compound  space group  method  Fermi-level limit for hole doping, measured upward from the top of the valence band [eV]  EC − EF at the n-type doping limit [eV]  lower of the n-type and p-type doping limits [eV]
Ca3MgSb2N6  C2/m, No. 12  the study of doping limits (r2SCAN+rVV10, against HSE06's band edges)  1.10  0.55  0.55